A hydroxyl's O at interstitial H (charge +1) in amorphous InGaZnO4 of low density (5.53 g/cm³) was studied in r2SCAN ΔSCF (remark: a learned potential made the glass; without the cell's charged background, about 0.2 eV higher per unit of positive charge; some sites aren't minima in HSE06; some sites include a lasting rearrangement of the glass), where its average O 1s chemical shift for oxygen bonded to 3 In (3 sites, relative to the mean oxygen binding energy in the defect-free film) equals 1.27 eV, its relative O 1s binding energy (O mean in the defect-free film set to zero), mean across the 4 sites with 1 In + 1 Ga coordination equals 1.69 eV and its average O 1s binding energy shift of the 3 O atoms coordinated by 1 In, 1 Ga and 1 Zn, with respect to the O average in the defect-free film equals 1.78 eV.